At the RPBE at r2SCAN's lattice level, O on P's site next to Zn on Ga's site in zinc-blende GaP in F-43m (charge 0, C3v symmetry, local vibrational mode: the highest of 2, 2-fold degenerate) (remark: may lie within the host's longitudinal optical band) shows a harmonic vibrational frequency (64-site supercell, single k-point) of 401 cm⁻¹.

At the LAK on r2SCAN geometries level, an In atom (bonded to 5 O at 2.09 to 2.21 Å) in amorphous 5:1:3 indium-gallium-zinc oxide (pristine, quenched model 1) (remark: such values missed their lab check, which had only other elements; a learned potential made the glass) shows an indium-115 quadrupolar coupling C_Q of 248 MHz.

According to rev-vdW-DF2, H2O* + I* -> HI* + OH* on Ni (111) (remark: this method missed its lab check) has an Ea relative to separately adsorbed reactants of 1.83 eV.

According to RPBE//rev-vdW-DF2, the reaction Ru(CH2CHCHCH2)(PhEt)* → Ru(CH2CHCHCH2)* + PhEt* on Ru(0001) precovered with 1.3 PhEt per nm² (1.59 nm² cell, PhEt: ethylbenzene) (remark: an earlier saddle may be higher) has a transition-state level on the energy profile, with the gas-phase reactant as zero of 0.77 eV.

According to DFT-r2SCAN, an O atom (neighbours Zn at 1.96 Å (which has 3 O), Zn at 1.97 Å (4 O), In at 2.11 Å (5 O), In at 2.16 Å (5 O); 2.71 Å from the defect) at an O vacancy (charge 0; the missing O was bonded to 2 In and 2 Zn; nearest metals Zn at 1.7 Å, In at 1.8 Å, In at 2.0 Å, Zn at 2.4 Å and Zn at 3.1 Å) in amorphous In-Ga-Zn oxide (In:Ga:Zn = 5:1:6) (remark: such values missed their lab check; a learned potential made the glass) has a ¹⁷O NMR quadrupolar coupling parameter C_Q of 1.92 MHz and an asymmetry ηQ of the quadrupole coupling tensor of 0.67.

According to RPBE//rev-vdW-DF2, Si-terminated PtSi(011) slab (axes b < a < c) carrying adsorbed SiCl2CH2CHCH2 (remark: the same calculation in rev-vdW-DF2 missed its lab check) has a ΔE_form (ref. CH4(g), SiH4(g), HCl(g), H2(g)) of 1.04 eV.

At the PBE0-D3(BJ)//ωB97X-D3(BJ) level, the gas-phase ion-pair formation e⁻ + GaMe2(NiPr2) → GaMe2⁻ + NiPr2⁺ (rearranged) + e⁻ (remark: not checked against measurements) shows a thermochemical threshold at 0 K of 7.47 eV.

At the ωB97M-V//ωB97X-D3(BJ) level, the gas-phase dissociation WF5(OtBu) → WF5 + OtBu (remark: not checked against measurements) shows a D_0 of 3.95 eV.

According to DFT-r2SCAN, O-site P in alpha-quartz silicon dioxide in P3221 (ground-state configuration in each charge state) (remark: the supercell may bias an open shell's anisotropy; not checked against measurements) has a lowest principal value of the force dipole tensor at defect charge q = 0 (positive when it dilates the crystal) of 2.4 eV, a median of the three elastic dipole tensor eigenvalues for the defect with charge 0 (positive when the crystal tends to expand) of 3.8 eV and a largest eigenvalue of the defect force-dipole tensor at charge 0 (positive when the defect expands the lattice) of 11.3 eV.

At the ωB97M-V//r2SCAN+rVV10 level, the ligand transfer F* + Ga(CH3)3 → CH3* + GaF(CH3)2, which hands CH3 to a top Al atom (originally bonded to 3 O and 3 F) on fluorinated α-Al2O3(0001), θ(F) = 15.3 nm⁻² (surface unit cell of 1.37 nm²) (remark: not checked against measurements; other bonds change too) shows an energy of the separated products relative to the separated reactants of 1.58 eV, a final-state energy before desorption, relative to the separated reactants of 0.75 eV and an E_des(product) of 0.83 eV.

According to DFT-HSE06, B at an interstitial site in cubic perovskite STO (chemical potentials referenced to the elemental phases) (remark: a lower state may be missing; not checked against measurements) has a formation energy with the Fermi level at midgap of -3.34 eV, a q minimizing the formation energy E_f(q) at EF = Eg/2 above the VBM of 3 e and a defect formation energy at the valence band maximum (q = +3) of -8.33 eV.

At the r2SCAN ΔSCF on r2SCAN+rVV10 geometries level, a C atom (in CH3; bonded to 3 H, and to Ga of the surface) of reacted SiMe3(NMe2) (split into C4H12NSi (on Ga and N) and CH3 (on Ga)) on bare GaN(10-10) surface (θ = 1.01 nm⁻²) (remark: its lab check passed, but had no case like this; other products may be lower) shows a C 1s BE (vs. E_vac of the adsorbate-free surface, one-point calibration to experiment) of 288.60 eV.